Relaxed structures from a DFT study of SiI2N(CH3)2 adsorbed on Si/Ti-terminated Ti5Si3(0001)

They can include metastable forms and reference structures, such as a clean host or a free molecule. Learned potentials proposed many of the starting structures, and made any amorphous part.

A slab (C2H6I2NSi37Ti54, net moment 2.4 μB), relaxed in rev-vdW-DF2 with the first 48 atoms held:
102
Lattice="12.894 0 0 -6.447 11.1665 0 0 0 25" pbc="T T F"
Si 6.447 0.807 6
Si 2.525 1.458 6
Si 10.369 1.458 6
Ti 0 1.858 6
Ti 4.838 2.793 6
Ti 8.056 2.793 6
Si 0 4.529 6
Si 3.922 5.18 6
Si 8.972 5.18 6
Ti 6.447 5.58 6
Ti -1.609 6.515 6
Ti 1.609 6.515 6
Si 6.447 8.251 6
Si -2.525 8.902 6
Si 2.525 8.902 6
Ti 0 9.303 6
Ti -4.838 10.237 6
Ti 4.838 10.237 6
Ti 4.298 0 7.276
Ti 8.596 0 7.276
Ti -2.149 3.722 7.276
Ti 2.149 3.722 7.276
Ti -4.298 7.444 7.276
Ti 4.298 7.444 7.276
Ti 1.609 0.929 8.552
Ti 11.285 0.929 8.552
Ti 6.447 1.864 8.552
Si 3.922 2.264 8.552
Si 8.972 2.264 8.552
Si 0 2.915 8.552
Ti 4.838 4.651 8.552
Ti 8.056 4.651 8.552
Ti 0 5.586 8.552
Si -2.525 5.987 8.552
Si 2.525 5.987 8.552
Si 6.447 6.637 8.552
Ti -1.609 8.373 8.552
Ti 1.609 8.373 8.552
Ti 6.447 9.308 8.552
Si -3.922 9.709 8.552
Si 3.922 9.709 8.552
Si 0 10.36 8.552
Ti 4.298 0 9.829
Ti 8.596 0 9.829
Ti -2.149 3.722 9.829
Ti 2.149 3.722 9.829
Ti -4.298 7.444 9.829
Ti 4.298 7.444 9.829
Ti 0.001 1.821 11.038
Ti -4.87 10.257 11.037
Ti 4.861 10.251 11.047
Si 6.447 0.782 11.073
Si 2.555 1.475 11.117
Si 10.338 1.474 11.142
Ti 4.87 2.812 11.074
Ti 8.021 2.813 11.062
Si 0.001 4.478 11.117
Si 3.899 5.193 11.073
Si 8.992 5.192 11.073
Ti 6.446 5.541 11.063
Ti -1.583 6.531 11.092
Ti 1.582 6.528 11.09
Si 6.446 8.218 11.14
Si -2.569 8.928 11.117
Si 2.563 8.924 11.118
Ti -0.002 9.273 11.091
Ti 4.331 0.024 12.535
Ti 8.559 0.013 12.532
Ti 2.185 3.737 12.534
Ti 10.712 3.748 12.531
Ti 4.293 7.407 12.531
Ti 8.6 7.404 12.531
Ti 6.457 1.841 13.458
Si -0.002 2.912 13.541
Ti 4.822 4.672 13.458
Ti 8.067 4.657 13.454
Ti -0.001 5.59 13.472
Ti -1.607 8.37 13.472
Ti 1.603 8.369 13.478
Si -3.926 9.71 13.541
Ti 11.263 0.932 13.603
Ti 1.673 0.966 13.6
Si 8.927 2.292 13.647
Ti 6.438 9.289 13.603
Si 3.914 9.705 13.571
Si 3.985 2.301 13.674
Si -2.489 6.008 13.72
Si 2.486 6.006 13.712
Si 6.448 6.584 13.65
Si -0.003 10.315 13.716
Si 0.082 0.048 15.364
N 1.567 0.907 15.925
H 0.619 2.803 16.176
H -3.712 10.306 16.178
H 3.595 0.673 16.465
I 10.912 1.155 16.521
H 2.376 2.782 16.465
I 6.46 8.873 16.522
C 2.639 0.145 16.605
C 1.44 2.217 16.605
H 2.421 0.061 17.684
H 1.259 2.071 17.684

A slab (C2H6I2NSi37Ti54, net moment 2.5 μB), relaxed in rev-vdW-DF2 with the first 48 atoms held:
102
Lattice="12.894 0 0 -6.447 11.1665 0 0 0 25" pbc="T T F"
Si 6.447 0.807 6
Si 2.525 1.458 6
Si 10.369 1.458 6
Ti 0 1.858 6
Ti 4.838 2.793 6
Ti 8.056 2.793 6
Si 0 4.529 6
Si 3.922 5.18 6
Si 8.972 5.18 6
Ti 6.447 5.58 6
Ti -1.609 6.515 6
Ti 1.609 6.515 6
Si 6.447 8.251 6
Si -2.525 8.902 6
Si 2.525 8.902 6
Ti 0 9.303 6
Ti -4.838 10.237 6
Ti 4.838 10.237 6
Ti 4.298 0 7.276
Ti 8.596 0 7.276
Ti -2.149 3.722 7.276
Ti 2.149 3.722 7.276
Ti -4.298 7.444 7.276
Ti 4.298 7.444 7.276
Ti 1.609 0.929 8.552
Ti 11.285 0.929 8.552
Ti 6.447 1.864 8.552
Si 3.922 2.264 8.552
Si 8.972 2.264 8.552
Si 0 2.915 8.552
Ti 4.838 4.651 8.552
Ti 8.056 4.651 8.552
Ti 0 5.586 8.552
Si -2.525 5.987 8.552
Si 2.525 5.987 8.552
Si 6.447 6.637 8.552
Ti -1.609 8.373 8.552
Ti 1.609 8.373 8.552
Ti 6.447 9.308 8.552
Si -3.922 9.709 8.552
Si 3.922 9.709 8.552
Si 0 10.36 8.552
Ti 4.298 0 9.829
Ti 8.596 0 9.829
Ti -2.149 3.722 9.829
Ti 2.149 3.722 9.829
Ti -4.298 7.444 9.829
Ti 4.298 7.444 9.829
Ti 1.591 6.529 11.037
Ti -1.584 6.555 11.049
Ti -4.886 10.277 11.021
Si 6.443 0.758 11.101
Si 2.542 1.476 11.097
Si 10.337 1.468 11.106
Ti -0.007 1.828 11.062
Ti 4.86 2.808 11.076
Ti 8.02 2.796 11.076
Si 0.002 4.495 11.133
Si 3.891 5.206 11.116
Ti 6.454 5.567 11.109
Si 6.443 8.251 11.063
Si 2.567 8.918 11.138
Ti 0 9.257 11.066
Ti 4.866 10.263 11.053
Si 9.009 5.189 11.171
Si -2.569 8.945 11.177
Ti 8.537 7.451 12.449
Ti 8.588 0.013 12.532
Ti 4.29 0.062 12.53
Ti 2.177 3.689 12.531
Ti 10.733 3.669 12.521
Ti 4.375 7.45 12.538
Si -2.501 5.968 13.45
Ti 11.277 0.938 13.52
Ti 1.626 0.958 13.531
Ti 6.452 1.889 13.467
Ti 4.898 4.627 13.457
Ti 0.04 5.62 13.51
Si 2.581 5.975 13.534
Ti 1.602 8.363 13.518
Ti 6.437 9.327 13.5
Si -3.921 9.731 13.479
Si 0.004 2.961 13.587
Si 3.891 9.701 13.575
Si -0.022 10.364 13.581
Si 8.957 2.242 13.69
Si 3.956 2.293 13.719
Ti 8.105 4.622 13.691
Si 6.458 6.606 13.726
Ti -1.697 8.395 13.654
Si 8.711 6.938 15.069
I 0.009 0.003 15.692
I 0.049 7.424 15.729
H -2.365 4.596 15.8
N 8.462 5.138 15.751
H 6.434 5.541 16.293
C 9.652 4.598 16.456
C 7.328 5.061 16.708
H 9.446 3.56 16.762
H 7.099 4.002 16.912
H 9.869 5.2 17.358
H 7.595 5.558 17.658
